1. a shorted capacitor of wurtzite AlN (0001) between Mo(110) electrodes, 12 cation planes thick, bcc Mo strained to fit the film, abrupt single-domain model, at the interface that the polarization points toward: r2SCAN+rVV10 (remark: not checked against measurements) areal density of contacts between aluminum in the film and molybdenum in the electrode 21.6 per nm², closest Al(film)···Mo(electrode) contact 2.75 angstrom, mean contact distance between the film's aluminum and the electrode's molybdenum atoms 2.95 angstrom